First-principles data

DFT-r2SCAN predicts that Zn3Pb2S4Se (I-4m2, #119) has a volume per atom of 25.2 Å3/atom.
DFT (LDA) gives GaAl3P4 (P-43m, #215) a reciprocal of the direction-averaged inverse hole effective mass of 0.315 m_e.
DFT-HSE06 predicts that RhCuF6 (Cm) (remark: doubtful) has a theoretical energy band gap of 0.22 eV.
DFT-PBEsol gives fct CoPt ((001) biaxial strain, ε_∥ = -2.25%, ε_⊥ = 0) an average nearest-neighbour interatomic distance of 2.594 angstrom, a shortest Pt–neighbor distance in the first coordination shell of 2.594 angstrom and a longest Pt–X distance (X = first-shell neighbor) of 2.595 angstrom.
DFT-PBEsol gives CaLuCuS3 (Cmcm, #63) a volume per atom of 19.2 Å3/atom.
rev-vdW-DF2 predicts that ZrOI2 (R3m, #160) (using the ThOI2 cell parameters) has a theoretical direct gap E_g,dir of 1.168 eV.
GAM predicts that Hf3ScAs2 (P-4m2) has a formation energy from the elements of -0.41 eV atom⁻¹.
rVV10 predicts that BaSbTe2F (P2_1/c, #14) has a reciprocal of the direction-averaged inverse hole effective mass of 1.504 m_e, a Voigt–Reuss–Hill shear modulus of 11.51 GPa, an E_Hill of 29.98 GPa and a Poisson's ratio from the Hill-averaged bulk and shear moduli of 0.303.